Ag4Sn2SeS3Te2 (P1) / DFT (PBEsol) / G_Hill 13.19 GPa / Young's modulus (Voigt–Reuss–Hill average) 36.49 GPa / highest zone-center phonon frequency of the computed cell 334.5 1/cm / Ag2SnSe2Te–Ag2SnS2Te mixing energy (Cmc21 endmembers as reference) -0.236 meV/atom / νH 0.383 / polycrystalline longitudinal elastic wave velocity vl 3.500 km s⁻¹
HfAsN (P4/nmm, No. 129) / DFT (r2SCAN) / volume per atom 17 Å³ per atom